The (0001) surface of Li2BaMg(PO4)2 [P-3] was studied in DFT (r2SCAN), where its ionization potential (IP) equals 5.37 eV.

PdCa3Si3 [Cmcm, orthorhombic] was studied in DFT (r2SCAN), where its intrinsic London penetration depth from r²SCAN, with any correction for spin-orbit coupling equals 129 nm, its ξ0 (clean limit, r2SCAN + any SOC correction) equals 505 nm, its λ⟨ω²⟩ (r2SCAN, with any SOC correction) equals 204 meV² and its Allen–Dynes logarithmic average frequency equals 18.6 meV.

Hg2CsBr5 [P2_1/m, monoclinic] was studied in r2SCAN+rVV10, where its theoretical smallest direct band-gap energy Eg,dir equals 2.28 eV.

BiSc3O [Pm-3m, cubic] was studied in r2SCAN+rVV10 (remark: the magnetic order is undecided), where its magnetization M equals 0.41 μ_B/atom.

Within DFT (r2SCAN), the (116) surface of TaCo2B2 [I4/mmm] (no spin) is found to have an electron work function of 4.49 eV.

Within r2SCAN, with independent particles, Zr3Sc2Ge4 [P2_1/c, monoclinic] is found to have an imaginary part of the film's refractive index at 365 nm of 2.22 and a film n at 365 nm of 2.86.

Within DFT (r2SCAN), the C40 MoSi2(11-21) surface is found to have an electron work function of 4.46 eV. Experiment gives MoSi2 (I4/mmm) a work function of 4.73 eV.

Ba3TaP3O [Pnma] was studied in r2SCAN+rVV10, where its r2SCAN phonon thermal conductivity in the a direction at 300 K from Boltzmann transport theory equals 2.73 W/m-K, its component of the lattice thermal conductivity tensor along b at 300 K (DFT-r2SCAN, BTE) equals 2.48 W/m-K, its lattice thermal conductivity along the c axis at 300 K (BTE, r2SCAN) equals 1.79 W/m-K, its mean free path above which phonons carry half of the heat at 300 K (Boltzmann transport, r²SCAN) equals 35.4 nm, its lattice contribution to the thermal conductivity at 300 K (directional average, single isotope per element, r2SCAN + BTE) equals 2.34 W/m-K and its r2SCAN BTE 4ph share of heat-carrying phonon scattering at T = 300 K equals 4.5 %.

NiVO3 [P-1] was studied in Boltzmann equation in r2SCAN+U, where its proportion of κ_lat carried by intermode tunnelling at 300 K calculated with r2SCAN+U equals 3.26 % and its r2SCAN+U average phonon linewidth-to-frequency ratio at 300 K equals 1.8 %.

Within DFT (r2SCAN), Si3P4 [I-42m, tetragonal] is found to have an average volume per atom of 19.0 Å^3/atom.

Within hybrid DFT (HSE06), YScB2O6 [R-3, rhombohedral] is found to have a κL along a at 300 K (HSE06, BTE) of 10.14 W/m-K, a bb component of the lattice thermal conductivity tensor at 300 K (BTE with HSE06 force constants) of 10.14 W/m-K, a lattice part of the thermal conductivity parallel to c at 300 K (Boltzmann transport theory, HSE06 hybrid DFT) of 8.47 W/m-K, a κ-weighted median phonon MFP (HSE06, BTE, 300 K) of 37.9 nm, a Tr(κL)/3 of the isotope-pure crystal at 300 K from the phonon Boltzmann equation with HSE06 of 9.71 W/m-K and a four-phonon scattering fraction for heat-carrying phonons at 300 K (BTE, HSE06) of 4.4 %.

Within Meep, on r2SCAN, CuWTi [P4/nmm, tetragonal] is found to have a dense-line contrast of the mask of 91.1 % and a mask's best-focus shift between two pitches of 9.9 nm.

Within DFT (r2SCAN), Ga3Cu7Li2 [I4/mmm, tetragonal] is found to have a resistivity ρ at 300 K of 7.0 μΩ-cm.

the chalcopyrite AlCuTe2(112) surface was studied in r2SCAN+rVV10 (remark: may be polar), where its surface formation energy equals 0.62 J/m^2.

Within PBEsol, with the gap widened to HSE06's, SnCd2O4 [Pbam, orthorhombic] (carriers: electrons) is found to have an ε∞ (scissor-corrected to the HSE06 gap) of 4.6 and an ε_static (Eg widened to the HSE06 value) of 14.3.

Ca4CoO6 [R-3c] was studied in r2SCAN+U, where its crystal density equals 3.95 g/cm^3 and its formation energy ΔEcp relative to the most competing phases equals 20 meV/atom.

Within Boltzmann equation in r2SCAN+rVV10, GaSbS4 [P2/m, monoclinic] is found to have an off-diagonal share of the lattice thermal conductivity at 300 K from r2SCAN Boltzmann transport of 2.89 %, a ratio of the largest to the smallest principal lattice thermal conductivity at 300 K in r2SCAN with van der Waals interactions of 4.39, a worst-direction phonon thermal conductivity kph at 300 K (Boltzmann transport, r2SCAN) of 1.92 W/m-K, an average frequency-normalised phonon broadening at 300 K from r2SCAN including dispersion interactions of 3.0 % and a r2SCAN BTE lattice thermal conductivity at 300 K, averaged over x, y and z of 5.81 W/m-K.

Within r2SCAN+U, mullite-type Mn2PrO5 is found to have an E_form of -2.60 eV per atom.

AgPN2 [I-42d] (temperature: 900, bands: hse06, carriers: holes, doping: 19) was studied in perturbation theory (r2SCAN), where its high-frequency dielectric constant used as input to AMSET equals 5.5.

the Sc2PbTe4(112) surface [I4_1/amd, tetragonal] was studied in r2SCAN+rVV10, where its surface formation energy equals 0.47 J/m^2.

Within hybrid DFT (HSE06), IrSbSe4 [C2/m, monoclinic] is found to have a theoretical smallest direct band-gap energy Eg,dir of 1.11 eV.

Zr2SrBaO6 [I4mm, tetragonal] was studied in a learned potential, harmonic, on a structure that the potential relaxed and DFT didn't, where its frequency of the softest zone-centre optic mode with a machine-learning interatomic potential (negative when imaginary) equals -139 cm-1, its ω_max(Γ) (MLIP, no LO-TO splitting) equals 848 cm-1, its minimum phonon frequency over cell-doubling q-points with a machine-learned interatomic potential (negative values denote imaginary frequencies) equals -123 cm-1, its most negative phonon frequency (MLIP, 0 if no imaginary modes) equals -139 cm-1 and its highest phonon frequency from a machine-learned interatomic potential equals 848 cm-1.

Ga2S5 [C2/c] was studied in HSE06+D3, where its E_form equals -0.52 eV per atom.

Within DFT (r2SCAN), AuRh3Ca2 [R-3m, rhombohedral] is found to have a root-mean-square band velocity at EF of 3.62 10⁵ m/s, a plasma frequency ωp along a of 3.84 eV, a b-axis plasma energy ħω_p of 3.84 eV and an unscreened plasma frequency along c of 1.82 eV.